Computed values

gaseous RuF5, name: ruthenium pentafluoride by binary-encounter-Bethe (BEB) theory on G0W0 levels//ωB97X-D3(BJ) (remark: not checked against measurements) -> electron-impact total ionization cross section (TICS) at 200 eV 9.55 Å², electron-impact total ionization cross section (TICS) at 500 eV 6.39 Å², electron-impact total ionization cross section (TICS) at 1000 eV 4.09 Å²
gaseous CF3O, name: trifluoromethoxy radical by binary-encounter-Bethe (BEB) theory on G0W0 levels//ωB97X-D3(BJ) (remark: not checked against measurements) -> electron-impact total ionization cross section (TICS) at 200 eV 5.79 Å², electron-impact total ionization cross section (TICS) at 500 eV 3.89 Å², electron-impact total ionization cross section (TICS) at 1000 eV 2.50 Å²
gaseous SiF3(OH), name: trifluoro(hydroxy)silane by binary-encounter-Bethe (BEB) theory on G0W0 levels//ωB97X-D3(BJ) (remark: not checked against measurements) -> electron-impact total ionization cross section (TICS) at 200 eV 6.67 Å², electron-impact total ionization cross section (TICS) at 500 eV 4.39 Å², electron-impact total ionization cross section (TICS) at 1000 eV 2.79 Å²